Simulation summary

Compound	Symmetry	System	Theory	Specific surface energy [J/m^2]
thortveitite-type Mn2O7P2(110)	C2/m	terminated by 2 O over Mn	r2SCAN+U	0.6